Simulation summary

compound & symmetry & method & B0 [GPa] \\
\hline
Mn4 P3 & C2/m, #12 & PBEsol & 84 \\
Zr2SiC & P63/mmc & r2SCAN & 158 \\
ordered Sn3.5Si0.5Pb3 & R3m, #160 & PET-MAD-S 1.6 (machine-learned potential) & 38 \\
ordered TaCoSi0.5Ge0.5 & Pm, #6 & MACE-MPA-0 (machine-learned potential) & 131 \\
ordered Al0.6Ga0.4N & I-4m2, #119 & r2SCAN & 206 \\
Co1 La1 Sn1 & P4/nmm, #129 & PBEsol & 67 \\
As1 B2 P1 & I-42d, #122 & HSE06 & 161 \\
Cd1 Pt2 Sc1 & P4/mmm, #123 & PET-MAD-S 1.6 (machine-learned potential) & 139 \\